First-principles data

fcc Pt(110)/cubic Ag2O(110) interface
functional: r2SCAN+rVV10
d_min (film–substrate): 2.02 angstrom
interface dipole: 1.16 eV

hexagonal Zr(0001)/mullite-type Bi2Al4O9(010) interface, lattice match 4
functional: r2SCAN+rVV10
d_min (film–substrate): 1.99 angstrom
interface dipole: 1.82 eV